DFT results

GaAl4P2As3 (No. 160), (11-20) facet, d_slab = 7.9 Å / LDA / electron affinity (EA): 4.46 eV
HfSeTe (Cm), sheet, 1 layer / HSE06+D3(BJ) / electron affinity (EA): 4.70 eV
PdF4 (Cmce), sheet, 2 layers / HISS (remark: doubtful) / electron affinity (EA): 9.98 eV
KLiO (No. 64), (001) facet, d_slab = 12.8 Å / HSE06 / electron affinity (EA): 1.70 eV
SrCaAuN (No. 63), (110) facet, d_slab = 10.8 Å / HSE06 / electron affinity (EA): 2.18 eV
Ruddlesden-Popper Sr2TiO4 (No. 139), (100) facet, d_slab = 3.9 Å / r2SCAN / electron affinity (EA): 0.92 eV
Na4UO5 (No. 87), (001) facet, d_slab = 9.2 Å / HSE06 / electron affinity (EA): 1.10 eV
CaTi2WO8 (No. 12), (100) facet, d_slab = 3.5 Å / PBEsol / electron affinity (EA): 4.70 eV
TiMo2S6 (Cm), sheet, 1 layer / HISS / electron affinity (EA): 6.04 eV
ferroelectric orthorhombic ZrO2, (110) facet, d_slab = 10.9 Å / HSEsol / electron affinity (EA): 1.51 eV; vs measured: ZrO2 (phase not stated): electron affinity 2.5 eV
CuP2BiSe6 (No. 148), nanosheet, number of layers: 2 / HSE06+D3 / electron affinity (EA): 3.74 eV
InGa2As2Sb (No. 119), (100) facet, d_slab = 6.3 Å / HSE06 / electron affinity (EA): 4.44 eV
CdHgS2 (Pmc21), (010) surface, 21.5 Å film / r2SCAN / electron affinity (EA): 5.12 eV
GaSF (No. 160), nanosheet, 1 layer thick / LDA (remark: doubtful) / electron affinity (EA): 3.89 eV
orthorhombic CaTiO3 (Pnma), (001) surface, 5.3 Å film / r2SCAN / electron affinity (EA): 2.83 eV
CdHg4Se4Te (No. 119), (100) facet, d_slab = 8.8 Å / r2SCAN / electron affinity (EA): 4.60 eV